PBEsol ΔSCF on r2SCAN+rVV10 geometries predicts that a surface Cu atom (bonded to 9 Cu, and to C and Al of the adsorbate; 0.3 Å above the adsorbate-free surface's top heavy atom) beside intact adsorbed AlEt3 on clean Cu(111) (coverage 1.14 per nm²) (remark: its lab check passed, but had no case like this) has a core-level Cu 2p3/2 binding energy (from the Fermi level, calibrated to one measured line) of 932.79 eV and a core-level Cu 2p3/2 binding-energy shift (relative to the substrate's own line) of -0.02 eV.